Calculations on an O atom (bonded to 2 Ga and 1 Zn at 1.84 to 1.93 Å) in amorphous multicomponent oxide with In, Ga and Zn cations in a mole ratio of 2:1:3 (defect-free, quenched sample 3) with LAK on r2SCAN geometries (remark: such values missed their lab check; a learned potential made the glass) yield a ¹⁷O QCC (C_Q) of 5.41 MHz.
With LAK on r2SCAN geometries, we obtain for an O atom (bonded to 3 In at 2.09 to 2.18 Å) in amorphous In$_2$O$_3$ (defect-free, quenched sample 5) (remark: such values missed their lab check; a learned potential made the glass) a ¹⁷O QCC (C_Q) of 3.49 MHz.
Calculations on an O atom (bonded to 2 In and 1 Ga; to 1 In, 1 Ga and 1 Zn without the defect; 1.88 Å from the defect) at an O vacancy (charge +2; the missing O was bonded to 2 In and 1 Ga; nearest metals Ga at 2.0 Å, In at 2.2 Å, In at 2.5 Å, Ga at 3.3 Å and Zn at 3.6 Å) in amorphous multicomponent oxide with In, Ga and Zn cations in a mole ratio of 2:1:2 with LAK on r2SCAN geometries (remark: such values missed their lab check; a learned potential made the glass; includes a lasting rearrangement of the glass) yield a ¹⁷O QCC (C_Q) of 5.04 MHz.
Calculations on an O atom (bonded to 2 Ga and 1 Zn; 3.60 Å from the defect) at interstitial H (charge +1; as a hydroxyl; nearest metals Zn at 2.5 Å, Ga at 2.5 Å, Zn at 2.5 Å, Zn at 2.6 Å and Ga at 2.8 Å) in amorphous gallium zinc oxide with an atomic Ga:Zn ratio of 1:1 with HSE06 on r2SCAN geometries (remark: such values missed their lab check; a learned potential made the glass; includes a lasting rearrangement of the glass) yield a ¹⁷O QCC (C_Q) of -5.87 MHz.
With r²SCAN, we obtain for an O atom (bonded to 3 Ga; 2.74 Å from the defect) at an O vacancy (charge 0; the missing O was bonded to 2 Ga and 1 Zn; nearest metals Zn at 1.3 Å, Ga at 1.5 Å, Ga at 2.9 Å, Ga at 3.2 Å and Ga at 3.3 Å) in amorphous multicomponent oxide with In, Ga and Zn cations in a mole ratio of 1:4:1 (remark: such values missed their lab check; a learned potential made the glass) a ¹⁷O QCC (C_Q) of 5.03 MHz and an asymmetry parameter of the nuclear quadrupole interaction of 0.55.
With LAK on r2SCAN geometries, we obtain for an O atom (bonded to 3 Ga; 3.04 Å from the defect) at interstitial H (charge +1; as a hydroxyl; nearest metals Ga at 2.3 Å, Ga at 2.4 Å, Ga at 2.7 Å, Ga at 2.7 Å and Ga at 3.0 Å) in amorphous Ga$_2$O$_3$ (remark: such values missed their lab check; a learned potential made the glass) a ¹⁷O QCC (C_Q) of 2.97 MHz.
Calculations on an O atom (bonded to 2 In and 3 Zn at 2.06 to 2.49 Å) in amorphous multicomponent oxide with In, Ga and Zn cations in a mole ratio of 3:1:1 (defect-free, quenched sample 8) with LAK on r2SCAN geometries (remark: such values missed their lab check; a learned potential made the glass) yield a ¹⁷O QCC (C_Q) of -2.08 MHz.
Calculations on an O atom (bonded to 2 In and 2 Zn; 3.73 Å from the defect) at interstitial H (charge -1; as a hydroxyl; nearest metals Zn at 2.5 Å, Zn at 2.8 Å, In at 2.8 Å, In at 2.8 Å and Zn at 2.8 Å) in amorphous multicomponent oxide with In, Ga and Zn cations in a mole ratio of 5:1:3 with LAK on r2SCAN geometries (remark: such values missed their lab check; a learned potential made the glass; it may ionize in a larger cell; metals trap two of the electrons, and in HSE06 such forms are almost never as stable as charge +1; includes a lasting rearrangement of the glass) yield a ¹⁷O QCC (C_Q) of -2.41 MHz.
With HSE06 on r2SCAN geometries, we obtain for an O atom (bonded to 1 In and 3 Ga; to 1 In and 2 Ga without the defect; 3.23 Å from the defect) at an O vacancy holding two H (charge +2; as one H on metal and a hydroxyl; the missing O was bonded to 2 In and 2 Ga; nearest metals Ga at 1.7 Å, In at 2.3 Å, In at 2.4 Å, Ga at 2.6 Å and In at 3.5 Å) in amorphous In-Ga-Zn oxide (In:Ga:Zn = 3:2:1) (remark: such values missed their lab check; a learned potential made the glass; the sign means little, as η is near 1) a ¹⁷O QCC (C_Q) of 1.48 MHz.
Calculations on an O atom (bonded to 3 Zn; 3.37 Å from the defect) at interstitial H (charge +1; as a hydroxyl; nearest metals Zn at 2.3 Å, Zn at 2.3 Å, Zn at 2.5 Å, Zn at 2.6 Å and Zn at 2.6 Å) in amorphous Ga-Zn oxide (Ga:Zn = 1:5) with HSE06 on r2SCAN geometries (remark: such values missed their lab check; a learned potential made the glass) yield a ¹⁷O QCC (C_Q) of 4.66 MHz.
With r²SCAN, we obtain for an O atom (bonded to 3 In; 3.11 Å from the defect) at an O vacancy (charge 0; the missing O was bonded to 2 In and 1 Ga; nearest metals In at 1.3 Å, In at 1.9 Å, Ga at 2.6 Å, Zn at 3.1 Å and In at 3.9 Å) in amorphous multicomponent oxide with In, Ga and Zn cations in a mole ratio of 4:1:1 (remark: such values missed their lab check; a learned potential made the glass) a ¹⁷O QCC (C_Q) of 4.74 MHz and an asymmetry parameter of the nuclear quadrupole interaction of 0.57.
With LAK on r2SCAN geometries, we obtain for an O atom (bonded to 4 In and 1 Zn; to 4 In without the defect; 3.98 Å from the defect) at interstitial H (charge -1; as a hydroxyl; nearest metals Zn at 2.5 Å, Zn at 2.7 Å, In at 2.7 Å, In at 3.0 Å and In at 3.0 Å) in amorphous indium zinc oxide with an atomic In:Zn ratio of 2:1 (remark: such values missed their lab check; a learned potential made the glass; the structure isn't a minimum in HSE06; it may ionize in a larger cell; metals trap two of the electrons, and in HSE06 such forms are almost never as stable as charge +1; includes a lasting rearrangement of the glass) a ¹⁷O QCC (C_Q) of 1.43 MHz.
Calculations on an O atom (bonded to 3 Ga; 3.34 Å from the defect) at an O vacancy holding one H (charge +1; as H on metal; the missing O was bonded to 1 In and 3 Ga; nearest metals Ga at 1.9 Å, Ga at 1.9 Å, Ga at 2.2 Å, In at 2.3 Å and Ga at 3.4 Å) in amorphous indium gallium oxide with an atomic In:Ga ratio of 1:2 with r²SCAN (remark: such values missed their lab check; a learned potential made the glass) yield a ¹⁷O QCC (C_Q) of 4.54 MHz and an asymmetry parameter of the nuclear quadrupole interaction of 0.51.
Calculations on an O atom (bonded to 3 In and 1 Ga; 2.57 Å from the defect) at an O vacancy holding two H (charge +2; as one H on metal and a hydroxyl; the missing O was bonded to 2 In and 2 Ga; nearest metals Ga at 1.8 Å, In at 2.4 Å, Ga at 2.4 Å, In at 2.4 Å and Ga at 3.4 Å) in amorphous indium gallium oxide with an atomic In:Ga ratio of 3:1 with r²SCAN (remark: such values missed their lab check; a learned potential made the glass) yield a ¹⁷O QCC (C_Q) of -4.09 MHz and an asymmetry parameter of the nuclear quadrupole interaction of 0.51.
With LAK on r2SCAN geometries, we obtain for an O atom (bonded to 1 In and 2 Ga at 1.82 to 2.22 Å) in amorphous multicomponent oxide with In, Ga and Zn cations in a mole ratio of 2:3:1 (defect-free, quenched sample 3) (remark: such values missed their lab check; a learned potential made the glass) a ¹⁷O QCC (C_Q) of 4.70 MHz.
Calculations on an O atom (bonded to 3 Ga; 2.35 Å from the defect) at an O vacancy holding two H (charge 0; as two H on metals; the missing O was bonded to 2 In and 2 Ga; nearest metals Ga at 2.2 Å, Ga at 2.2 Å, In at 2.3 Å, In at 2.8 Å and In at 3.4 Å) in amorphous In-Ga oxide (In:Ga = 1:1) with r²SCAN (remark: such values missed their lab check; a learned potential made the glass) yield a ¹⁷O QCC (C_Q) of 6.04 MHz and an asymmetry parameter of the nuclear quadrupole interaction of 0.38.
With r2SCAN with semicore states, we obtain for an O atom (bonded to 4 Zn at 1.93 to 2.06 Å) in amorphous In-Ga-Zn oxide (In:Ga:Zn = 1:1:2) (defect-free, quenched sample 8) (remark: such values missed their lab check; a learned potential made the glass) a ¹⁷O QCC (C_Q) of -2.63 MHz.
Calculations on an O atom (bonded to 3 In and 1 Zn; 3.97 Å from the defect) at an O vacancy holding one H (charge +1; as H on metal; the missing O was bonded to 4 In; nearest metals In at 2.0 Å, In at 2.3 Å, In at 2.5 Å, In at 2.9 Å and Zn at 3.4 Å) in amorphous indium zinc oxide with an atomic In:Zn ratio of 5:1 with LAK on r2SCAN geometries (remark: such values missed their lab check; a learned potential made the glass) yield a ¹⁷O QCC (C_Q) of 1.75 MHz.
With r2SCAN with semicore states, we obtain for an O atom (bonded to 3 Ga at 1.87 to 1.98 Å) in amorphous Ga-Zn oxide (Ga:Zn = 5:1) (defect-free, quenched sample 4) (remark: such values missed their lab check; a learned potential made the glass) a ¹⁷O QCC (C_Q) of 5.14 MHz.
With HSE06 on r2SCAN geometries, we obtain for an O atom (bonded to 2 Ga and 1 Zn; 2.49 Å from the defect) at an O vacancy (charge +2; the missing O was bonded to 2 Ga and 1 Zn; nearest metals Ga at 2.0 Å, Zn at 2.2 Å, Ga at 2.2 Å, Ga at 2.9 Å and Ga at 2.9 Å) in amorphous In-Ga-Zn oxide (In:Ga:Zn = 1:3:2) (remark: such values missed their lab check; a learned potential made the glass; the sign means little, as η is near 1) a ¹⁷O QCC (C_Q) of 5.27 MHz.
With HSE06 on r2SCAN geometries, we obtain for an O atom (bonded to 3 Ga; 3.71 Å from the defect) at an O vacancy holding one H (charge +1; as H on metal; the missing O was bonded to 3 Ga; nearest metals Ga at 1.6 Å, Ga at 2.7 Å, Ga at 3.2 Å, Ga at 3.4 Å and Zn at 3.4 Å) in amorphous Ga-Zn oxide (Ga:Zn = 2:1) (remark: such values missed their lab check; a learned potential made the glass) a ¹⁷O QCC (C_Q) of 6.06 MHz.
Calculations on an O atom (bonded to 2 In and 1 Ga; 3.05 Å from the defect) at an O vacancy with one H 2.3 Å away (charge +1; as H on metal; the missing O was bonded to 1 In, 1 Ga and 1 Zn; the metals nearest to the vacant site are In at 2.1 Å, Zn at 2.4 Å, Ga at 3.3 Å, In at 3.5 Å and Zn at 3.7 Å) in low-density a-InGaZnO$_4$ (ρ = 5.24 g/cm³) with r²SCAN (remark: such values missed their lab check; a learned potential made the glass; includes a lasting rearrangement of the glass) yield a ¹⁷O QCC (C_Q) of 5.33 MHz and an asymmetry parameter of the nuclear quadrupole interaction of 0.36.
With LAK on r2SCAN geometries, we obtain for an O atom (bonded to 4 Zn at 1.96 to 2.03 Å) in amorphous gallium zinc oxide with an atomic Ga:Zn ratio of 1:2 (defect-free, quenched sample 7) (remark: such values missed their lab check; a learned potential made the glass) a ¹⁷O QCC (C_Q) of 4.93 MHz.
With HSE06 on r2SCAN geometries, we obtain for an O atom (bonded to 1 In and 2 Ga; 3.49 Å from the defect) at an O vacancy holding one H (charge -1; as H on metal; the missing O was bonded to 1 In, 1 Ga and 1 Zn; nearest metals Ga at 1.5 Å, In at 1.9 Å, Zn at 2.4 Å, Ga at 3.4 Å and Ga at 3.6 Å) in amorphous multicomponent oxide with In, Ga and Zn cations in a mole ratio of 2:1:1 (remark: such values missed their lab check; a learned potential made the glass; it may ionize in a larger cell; metals trap two of the electrons, and in HSE06 such forms are almost never as stable as charge +1) a ¹⁷O QCC (C_Q) of 5.33 MHz.
Calculations on an O atom (bonded to 2 In and 2 Zn; 3.71 Å from the defect) at interstitial H (charge +1; as a hydroxyl; nearest metals In at 2.6 Å, In at 2.7 Å, In at 2.7 Å, Zn at 2.9 Å and Ga at 2.9 Å) in amorphous multicomponent oxide with In, Ga and Zn cations in a mole ratio of 5:1:6 with LAK on r2SCAN geometries (remark: such values missed their lab check; a learned potential made the glass; includes a lasting rearrangement of the glass) yield a ¹⁷O QCC (C_Q) of 5.89 MHz.
Calculations on an O atom (bonded to 1 In and 3 Zn; to 1 In and 4 Zn without the defect; 2.87 Å from the defect) at an O vacancy holding one H (charge +1; as H on metal; the missing O was bonded to 1 In and 3 Zn; nearest metals Zn at 2.0 Å, Zn at 2.2 Å, In at 2.6 Å, Zn at 2.7 Å and Zn at 3.2 Å) in amorphous indium zinc oxide with an atomic In:Zn ratio of 1:5 with HSE06 on r2SCAN geometries (remark: such values missed their lab check; a learned potential made the glass) yield a ¹⁷O QCC (C_Q) of -4.48 MHz.
Calculations on an O atom (bonded to 3 In and 1 Ga at 2.00 to 2.17 Å) in amorphous indium gallium oxide with an atomic In:Ga ratio of 2:1 (defect-free, quenched sample 5) with LAK on r2SCAN geometries (remark: such values missed their lab check; a learned potential made the glass; the sign means little, as η is near 1) yield a ¹⁷O QCC (C_Q) of 2.09 MHz.
With r2SCAN with semicore states, we obtain for an O atom (bonded to 1 In and 3 Zn at 2.00 to 2.31 Å) in amorphous indium zinc oxide with an atomic In:Zn ratio of 1:3 (defect-free, quenched sample 6) (remark: such values missed their lab check; a learned potential made the glass) a ¹⁷O QCC (C_Q) of -2.76 MHz.
With HSE06 on r2SCAN geometries, we obtain for an O atom (bonded to 1 Ga and 2 Zn; 2.86 Å from the defect) at an O vacancy holding one H (charge +1; as H on metal; the missing O was bonded to 1 Ga and 2 Zn; nearest metals Zn at 1.8 Å, Ga at 1.8 Å, Ga at 2.8 Å, Zn at 2.9 Å and Zn at 3.4 Å) in amorphous multicomponent oxide with In, Ga and Zn cations in a mole ratio of 1:3:6 (remark: such values missed their lab check; a learned potential made the glass) a ¹⁷O QCC (C_Q) of -3.70 MHz.
Calculations on an O atom (bonded to 1 In and 2 Zn at 1.88 to 2.10 Å) in amorphous indium zinc oxide with an atomic In:Zn ratio of 1:2 (defect-free, quenched sample 4) with LAK on r2SCAN geometries (remark: such values missed their lab check; a learned potential made the glass) yield a ¹⁷O QCC (C_Q) of 2.65 MHz.
With LAK on r2SCAN geometries, we obtain for an O atom (bonded to 3 In at 2.07 to 2.15 Å) in amorphous multicomponent oxide with In, Ga and Zn cations in a mole ratio of 10:1:1 (defect-free, quenched sample 6) (remark: such values missed their lab check; a learned potential made the glass) a ¹⁷O QCC (C_Q) of 2.61 MHz.